First-principles data

trigonal Cl₆KNaNb (space group P-31c, no. 163) / r2SCAN+rVV10 / mean atomic volume: 28.4 Å3/atom